compound, space group, method, result
BeZrHfGe3Se, P4/nmm, DFT (r2SCAN), Wulff shape flatness 3.37; area fraction of the dominant facet family in the Wulff shape 61 %; weighted surface energy of the Wulff shape 0.71 J/m^2; formation energy of a 5 nm nanoparticle -0.588 eV/atom; sphericity (Wulff construction) 0.73
Zn6Ni11Th2, R-3m, DFT (r2SCAN), bulk modulus B 150 GPa
Sn4Fe(001) surface, P4/mmm, DFT (r2SCAN), work function Φ 4.0 eV
AlPt3Fe2(20-1) surface, P2/m, DFT (r2SCAN), work function Φ 5.0 eV